When orthorhombic La2BeO4 (space group Pnma) is calculated with r2SCAN, the average volume per atom is 15.3 A^3/atom.